Simulation summary

PBE gives cubic In3La [Pm-3m] a lowest zone-center optical phonon frequency (negative if imaginary) of 69.48 cm⁻¹.
SevenNet-l3i5+D3(BJ) (machine-learned potential) predicts that tetragonal Al2BiLaO6 [I-42m] has an atomic volume of 10.8 Å3/atom.